Simulation summary

When SrTiVO5 (C2/c, No. 15) is calculated with r²SCAN+U, the Ti 3d orbital occupancy per atom is 1.9, the DOS-weighted average of E − E_VBM over occupied Ti 3d states is -5.29 eV, the V 3d orbital occupancy per atom is 3.0, the DOS-weighted average of E − E_VBM over occupied V 3d states is -4.46 eV, the O 2p orbital occupancy per atom is 5.0 and the DOS-weighted average of E − E_VBM over occupied O 2p states is -4.53 eV.
When SrPu(BO3)2 (R-3, No. 148) is calculated with r²SCAN+U, the O 2p orbital occupancy per atom is 4.9 and the DOS-weighted average of E − E_VBM over occupied O 2p states is -3.00 eV.